Simulation summary

C4H5LiO6 [P21] was studied in r²SCAN+rVV10, where its centroid of the Li-projected phonon DOS equals 411 1/cm, its centroid of the H-projected phonon DOS equals 1727 1/cm, its centroid of the C-projected phonon DOS equals 947 1/cm and its centroid of the O-projected phonon DOS equals 499 1/cm.
B₂AsP [P4̄m2] was studied in r2SCAN meta-GGA, where its highest polar LO phonon frequency equals 766 1/cm.
Within r2SCAN meta-GGA, LuZnPO [R-3m] (at 300 K) is found to have a heat-carrier mean free path (median) of 44 nm, a median group velocity of heat-carrying phonons of 2.4 km s⁻¹ and a median lifetime of the phonons responsible for heat conduction of 18 ps.
Within r²SCAN + spin-orbit coupling, electron carriers in Bi₃SbTe₆ [P2₁/m] (remark: The undoped crystal's own electrons and holes change the coefficient by 10 μV/K or more up to 10¹⁹ per cm³ at 600 K and up to 10²⁰ at 900 K, and the second set's often at heavier doping and lower temperature too. Those values hang on the gap, and on giving electrons and holes the same relaxation time. r2SCAN usually makes a gap too narrow. HSE06 gives these bands a gap of 0.48 eV) is found to have a S (600 K, doping 1e+18 cm⁻³) of -172 uV/K, a S (600 K, doping 1e+19 cm⁻³) of -313 uV/K, a S (600 K, doping 1e+20 cm⁻³) of -180 uV/K and a S (600 K, doping 1e+21 cm⁻³) of -44 uV/K.
Within r²SCAN + spin-orbit coupling, electrons in Sr2AgBi [Fm-3m] (remark: The undoped crystal's own electrons and holes change the coefficient by 10 μV/K or more up to 10¹⁹ per cm³ at 300 K, up to 10²⁰ at 600 K and up to 10²⁰ at 900 K, and the second set's often at heavier doping and lower temperature too. Those values hang on the gap, and on giving electrons and holes the same relaxation time. r2SCAN usually makes a gap too narrow. HSE06 gives these bands a gap of 0.04 eV) is found to have a S (600 K, doping 1e+18 cm⁻³) of -36 uV/K, a S (600 K, doping 1e+19 cm⁻³) of -71 uV/K, a S (600 K, doping 1e+20 cm⁻³) of -189 uV/K and a S (600 K, doping 1e+21 cm⁻³) of -90 uV/K.
Within r²SCAN+rVV10 and r²SCAN, ordered Sn₀.₇₅Ge₀.₂₅Se [Pm] (remark: signs depend on the cell's orientation) is found to have a piezoelectric strain coefficient d31 of -0.5 pC/N, a piezoelectric strain coefficient d32 of -0.7 pC/N, a piezoelectric strain coefficient d33 of -7.0 pC/N and a piezoelectric strain coefficient d35 of -1.9 pC/N.
PbNa₄O₄ [P1̄] (300 K) was studied in r2SCAN meta-GGA, where its heat-carrier mean free path (median) equals 26 nm, its median group velocity of heat-carrying phonons equals 2.2 km s⁻¹ and its median lifetime of the phonons responsible for heat conduction equals 11 ps.
Within HSE06 hybrid DFT, Bi₃Ba₄KO [I4/mcm] is found to have an ion-clamped dielectric constant of 7.58, a RI of 2.75, an optical birefringence of 0.035, a reflectance in the transparent region below the gap of 0.218 and a clamped-ion polarisability of 55.3 Å³ per formula unit.
anti-Ruddlesden-Popper Sr₄P₂O [I4/mmm] was studied in r²SCAN+rVV10 and r²SCAN, where its strongest infrared line wavenumber equals 134 1/cm, its integrated IR intensity (strongest peak) equals 1631 km/mol, its IR intensity summed over all modes equals 4358 km/mol and its highest polar LO phonon frequency equals 428 1/cm.
Within r2SCAN meta-GGA, MnMg₃S₄ [P2/c] is found to have a mean force-constant self-term for Mg of 76 N/m, a mean force-constant self-term for Mn of 65 N/m and a mean force-constant self-term for S of 105 N/m.
ScCu₂YTe₄ [P2/m] was studied in r²SCAN + spin-orbit coupling (remark: The undoped crystal's own electrons and holes change the coefficient by 10 μV/K or more up to 10¹⁸ per cm³ at 300 K, up to 10¹⁹ at 600 K and up to 10²⁰ at 900 K, and the second set's often at heavier doping and lower temperature too. Those values hang on the gap, and on giving electrons and holes the same relaxation time. r2SCAN usually makes a gap too narrow. HSE06 gives these bands a gap of 0.49 eV), where its electrical conductivity per relaxation time σ/τ of the undoped material at 300 K equals 0.070 ×10¹⁸ per Ω m s, its electrical conductivity per relaxation time σ/τ of the undoped material at 600 K equals 0.69 ×10¹⁸ per Ω m s and its electrical conductivity per relaxation time σ/τ of the undoped material at 900 K equals 2.0 ×10¹⁸ per Ω m s.
Within r²SCAN+rVV10, C₃H₅LiO₂ [P2₁/c] (remark: without LO-TO splitting) is found to have a highest phonon wavenumber at q = 0 (without LO–TO splitting) of 3112 1/cm.